First-principles data

Zn₅HgSe₆ in P1, neutral Zn-site vacancy (V(Zn)) (site 1 of 5), 24-atom supercell
functional: DFT-PBEsol
computed largest eigenvalue gap in the neighborhood of the Fermi level: 0.868 eV
computed gap between the highest occupied and lowest unoccupied levels: 0.000 eV

Sr3Mg2Au4Ga2 in P-3m1, neutral Sr vacancy (next to 6 Au, 3 Ga and 3 Mg), 44-atom cell
functional: optB88-vdW
density of electronic states g(E) within roughly 0.4 eV on either side of the Fermi level: 0.495 states/eV per atom

RhBaSbO₆ in P312, substitutional S impurity at the O site (S(O)), 16.7% S doping
functional: optB88-vdW
total spin magnetic moment of the cell: 2 Bohr magnetons
maximum local spin moment: 0.863 Bohr magnetons

K₂H₂MnOF₅ in P2₁/m, substitutional S impurity at the O site (S(O)), substituted fraction x = 1/4
functional: r2SCAN+rVV10
remark: not the ground state
computed gap between the highest occupied and lowest unoccupied levels: 0.846 eV